Computed values

ZnSnSb$_{2}$ (zinc tin antimonide), (001) slab, t ≈ 14 Å, outermost Sb atoms replaced with As; HSE06; E$_{vac}$ − E$_{F}$ 5.20 eV
WMoTe$_{4}$ [Pm], isolated sheet, number of layers: 2; GGA-PBEsol; E$_{vac}$ − E$_{F}$ 4.47 eV
ZrRuSi$_{2}$ [Pmc2$_{1}$], (010) facet, film thickness 21.2 Å; GGA-PBEsol; E$_{vac}$ − E$_{F}$ 3.05 eV
CrB-type calcium monosilicide [Cmcm], (001) facet, film thickness 9.7 Å; LDA; E$_{vac}$ − E$_{F}$ 3.64 eV